DFT results

* CsH2PO4 [P2_1, no. 4], point defect Sn_P, Sn doping level: 25%: DFT-PBE calculated largest eigenvalue gap in the neighborhood of the Fermi level 3.489 eV, calculated energy gap between occupied and unoccupied states 0.000 eV